MgCd3SeTe3(11-20) (space group P3m1) (6.8 Å film) was studied in DFT-HSE06, where its surface energy σ equals 0.25 J/m^2. Within DFT-PBEsol, CsAuF6(11-20) (space group R-3) (4.0 Å film) is found to have a VBM depth below vacuum of 8.51 eV. SrMg2Ag4(100) (space group I4/mmm) (10.7 Å film) was studied in r2SCAN+SOC, where its calculated bandgap equals 0.00 eV. Within DFT-r2SCAN, the Vac_As^× defect (9-fold site) in K3NaCu2As2 (space group Pm) (32-atom cell) is found to have a total spin moment per cell of 1 μB and a largest local magnetic moment (spin contribution) of 0.065 μB. The In_Ge defect in CePd2Ge2 (space group I4/mmm) (25% In) was studied in DFT-r2SCAN, where its total spin moment per cell equals 1.824 μB and its largest local magnetic moment (spin contribution) equals 0.770 μB. Within DFT-HSE06, CdZn3Se2Te2 (space group P3m1) is found to have a calculated bandgap of 0.85 eV. Within PBEsol+DMFT, TiV2WN2(100) (space group Imm2) (3.9 Å film) is found to have a largest long-lived d-shell local moment in the paramagnetic state of 0.193 μB, a largest unscreened (instantaneous) d-shell local moment of 1.807 μB and an effective mass enhancement of 1.258. SrNiGe3 (space group I4mm) was studied in DFT-r2SCAN, where its N(E) within ~0.4 eV of E_F equals 0.326 states/eV per atom.